Simulation summary

tetragonal BaPd<sub>2</sub>Sb<sub>2</sub>(100) surface (P4/nmm, No. 129) (slab thickness = 4.7 Å) was studied in DFT-r2SCAN, where its density of states within about 0.2 eV of the Fermi energy equals 0.506 states/eV per atom. The (110) surface of Zr4TiN5 (I4/m) (20.1 Å film) was studied in DFT-PBEsol, where its density of states within about 0.2 eV of the Fermi energy equals 0.406 states/eV per atom. tetragonal Mg<sub>4</sub>ZrAg<sub>5</sub>(110) surface (P4/mmm, No. 123) (slab thickness = 8.9 Å) was studied in AM05 (remark: doubtful), where its density of states within about 0.2 eV of the Fermi energy equals 0.603 states/eV per atom. Within DFT-PBEsol, the (100) surface of NbWMo (C2/m) (7.8 Å film) is found to have a density of states within about 0.2 eV of the Fermi energy of 0.932 states/eV per atom.